Formula & System & Method & Remark & Result \\
\hline
single Li atom on freestanding h-BN monolayer with a 21.8° tilt grain boundary of pentagon-heptagon (5-7) pairs containing B-B bonds & adsorbed from above & r²SCAN+rVV10 & this method missed its lab check & height above the sheet's mid-plane 1.97 Å \\
one lithium atom on an unsupported 1T-phase ZrS₂ monolayer with one sulfur vacancy on the upper side & initial adsorption site, atom arriving from below & r²SCAN+rVV10 & this method missed its lab check & height above the sheet's mid-plane -2.57 Å \\
single Ir atom on freestanding monolayer 1H-WSe₂ with an O_Se substitutional defect in the upper face & initial adsorption site, atom arriving from below & r²SCAN+rVV10 & this method missed its lab check & height above the sheet's mid-plane -2.71 Å \\
one scandium atom on free-standing monolayer 1H-WSe₂ with one tungsten vacancy & initial adsorption site, atom arriving from below & r²SCAN+rVV10 & this method missed its lab check & height above the sheet's mid-plane -2.65 Å \\
one Zn atom on free-standing monolayer 1H-TaS2 with O in place of one S of the upper face & where it lands from above & rev-vdW-DF2 & the same calculation in r2SCAN+rVV10 missed its lab check & height above the sheet's mid-plane 2.57 Å \\
one W atom on a free-standing trigonal-prismatic (1H) MoTe₂ monolayer missing one Te atom from its upper face & adsorbed from above & r²SCAN+rVV10 & this method missed its lab check & height above the sheet's mid-plane 1.02 Å \\
one Na atom on free-standing monolayer 1T-HfS2 with one S vacancy in the upper face & at the transition state for passing through & r²SCAN+rVV10 & - & height above the sheet's mid-plane 1.54 Å; Bader charge of Na 0.87 e; shortest Na-S distance 2.81 Å; shortest Na-Hf distance 3.25 Å; deformation energy of the sheet 3.39 eV \\
single Mo atom on freestanding monolayer 1H-TaS₂ with an O_S substitutional defect in the upper face & at the first-order saddle point of the penetration path & rev-vdW-DF2 & - & height above the sheet's mid-plane -0.84 Å; Bader charge of Mo 1.03 e; Hirshfeld moment of Mo 0.00 μB; net spin moment 0 μB; shortest Mo-O distance 2.07 Å; shortest Mo-S distance 2.19 Å \\